First-principles data

| Compound | Symmetry | Case | Functional | Remark | Result |
|---|---|---|---|---|---|
| ScAu3O6 | P-1 | chromium at the scandium position (CrSc) | r2SCAN with HSE06 band edges | - | number of unpaired electrons in the +1 charge state 2; number of unpaired electrons in the 0 charge state 3 |
| NiSb2F8 | C2/c | (11-1) facet, outermost layer a half-occupied layer of F, subsurface Sb, from the bulk band edges | HSE06 | - | electron affinity (EA) 3.5 eV |
| Ca0.9Ba0.1WO4 | I41/a | random alloy | HSE06 | - | theoretical SOC-corrected band gap 5.71 eV; theoretical Eg bowing factor 0.30 eV |
| zinc blende ZnTe | - | interstitial germanium diffusion, charge state 0 | CCSD(T) embedded in RPA+ | The lowest form's or the saddle's largest moves, in the smaller cell and then in HSE06, add up to over 0.8 Å, so HSE06's value is less sure; this method missed its lab check | Em (3D) 0.46 eV |
| MnCs4As2S8 | P-1 | (001) facet, outermost layer Cs, subsurface 2 S | r2SCAN+rVV10 | - | out-of-plane displacement of outer cesium atoms (positive away from the slab centre) -0.39 Å |
| Pd7Mn3 | C2/m | (001) facet, outermost layer a half-occupied layer of Mn, subsurface Pd and Pd | r2SCAN | - | surface energy σ 1.8 J/m2 |
| cubic AlAs | - | complex of silicon at the aluminum position and the hydrogen interstitial (Si_Al–H_i) | HSE06 | - | metastable E(+2/+1) - E_VBM 0.84 eV; metastable E_CBM - E(+2/+1) 1.25 eV; metastable E(+1/0) - E_VBM 0.21 eV; metastable E_CBM - E(+1/0) 1.88 eV |
| CdAg2SiTeSe3 | Cm | nitrogen at the tellurium position (NTe) | r2SCAN+rVV10 with HSE06 band edges | - | E(0/-1) - E_VBM 0.10 eV; E_CBM - E(0/-1) 1.11 eV |
| SnBeCu2S4 | I-42m | hydrogen interstitial (H_i) | r2SCAN with HSE06 band edges | further charges may be stable | E(+1/-1) - E_VBM 0.90 eV; E_CBM - E(+1/-1) 0.26 eV |
| Sc2S3O12 | R-3c | (10-14) facet, outermost layer ScO2, subsurface O | r2SCAN | - | surface energy σ 0.7 J/m2 |
| zinc blende GaAs | - | complex of beryllium at the gallium position and a missing arsenic atom (BeGa–VAs) | HSE06 | - | metastable E(+2/+1) - E_VBM 0.53 eV; metastable E_CBM - E(+2/+1) 0.82 eV; metastable E(+1/0) - E_VBM 0.10 eV; metastable E_CBM - E(+1/0) 1.25 eV; metastable E(0/-1) - E_VBM 1.15 eV; metastable E_CBM - E(0/-1) 0.20 eV |
| orthorhombic SnSrO3 | Pnma | - | r2SCAN | - | formation energy from the elements -2.5 eV/atom |
| GaVO4 | I-4 | (112) surface, ending in O over 2 O, from the bulk band edges | HSE06 | - | ionization potential 9.8 eV |
| Sc4O | Cmce | (001) facet, outermost layer O, subsurface Sc | r2SCAN | - | electron work function 3.8 eV |
| Co2FeB | Pnma | (100) facet, outermost layer Fe, subsurface B | r2SCAN | - | mean tensile surface stress (τ11 + τ22)/2 3.0 N/m |
| ZnCaSi2O6 clinopyroxene | - | cobalt at the zinc position (CoZn) | r2SCAN with HSE06 band edges | further charges may be stable | zero-phonon line (ZPL) for hole capture at q = -1 5.40 eV; lattice relaxation energy for hole capture by the -1 charge state 1.22 eV; average phonon energy for hole capture in charge state -1 67 meV; lower limit of the Huang-Rhys parameter for hole capture at q = -1 18.2; classical hole capture barrier (q = -1) 3.56 eV; vertical emission energy for radiative hole capture by the -1 state 4.18 eV |
| SmNaSe2 | R-3m | terbium at the sodium position (TbNa) | r2SCAN+rVV10 with HSE06 band edges | further charges may be stable; 4f levels left out | E(+2/+1) - E_VBM 2.40 eV; E_CBM - E(+2/+1) 0.14 eV; E(+1/0) - E_VBM 2.50 eV; E_CBM - E(+1/0) 0.04 eV |
| Pb3O4 | Pbam | (010) surface, ending in Pb (out of PbO) over O (out of PbO) and O, from the bulk band edges | r2SCAN | - | electron affinity (EA) 2.9 eV |
| anti-Ruddlesden–Popper Ca4As2O | I4/mmm | (101) surface, ending in half a plane of CaO over Ca, from the bulk band edges | r2SCAN | - | electron affinity (EA) 1.2 eV |
| AlPdTm | Pnma | (001) facet, outermost layer Tm, subsurface Pd | r2SCAN | - | out-of-plane displacement of outer thulium atoms (positive away from the slab centre) -0.12 Å |
| CaZrTeO6 | P-31c | (11-24) surface, ending in O over O and CaZrTeO2, from the bulk band edges | HSE06 | - | electron affinity (EA) 3.1 eV |
| diamond cubic Si | Fd-3m | complex of arsenic on a lattice site and gallium on a lattice site (AsSi–GaSi) | HSE06 | shallow levels aren't counted | charge state stable across the entire band gap 0 e |
| monoclinic NbAlO4 | - | titanium at the niobium position (TiNb) | r2SCAN with HSE06 band edges | further charges may be stable | zero-phonon energy for electron capture at a centre of charge 0 3.18 eV; relaxation energy E_rel (electron capture, initial charge 0) 1.26 eV; mean phonon energy of the q → q − 1 electron-capture transition with q = 0 64 meV; lower limit of the Huang-Rhys parameter for electron capture at q = 0 19.7; classical barrier for nonradiative electron capture in the 0 charge state 0.74 eV; PL peak position for radiative electron capture by the 0 charge state 1.92 eV |
| calcite-type InBO3 | R-3c | Ge on B's site, in the growth that favours it most | r2SCAN with HSE06 band edges | - | charge-state +1 formation energy (EF at the VB maximum) -1.48 eV; charge-state -1 formation energy (EF at the VB maximum) 6.51 eV |